First-principles data

A Hf atom (in HfI4; bonded to 4 I, and to O of the surface) of reacted HfI4 (inserted into a surface Si-O bond) on SiO2 (amorphous, dried, strained and exposed Si, free OH: 1.4/nm²) (coverage 0.69 per nm²) was studied in PBEsol ΔSCF on r²SCAN+rVV10 geometries (remark: not checked against measurements; one small patch, and a learned potential made the glass; the surface is metastable, as it has a lower form; other products may be lower; less sure for a transition metal in a compound), where its Hf 4f7/2 CLS relative to Hf coordinated to 4 I in an isolated HfI4 molecule equals -0.60 eV.
Within PBEsol ΔSCF on r²SCAN+rVV10 geometries, a Hf atom (in HfI3; bonded to 3 I, and to 3 O of the surface) of the adsorbed product of the step O-H* + HfI4 → O-HfI3* + HI on hydroxylated monoclinic HfO2(-111), with 2.3 terminal OH and 2.3 bridging OH per nm² (coverage 0.76 per nm²) (remark: its lab check passed, but had no case like this; the product may have lower forms; less sure for a transition metal in a compound) is found to have a ΔBE(Hf 4f7/2) vs. the substrate peak of 0.30 eV.